Simulation summary

PBE+D3(BJ) run on WMoS2Se2 (space group P3m1), -2.4% biaxial strain in the (0001) plane finished: perpendicular strain ε_⊥ along the (0001) normal = 0.894 %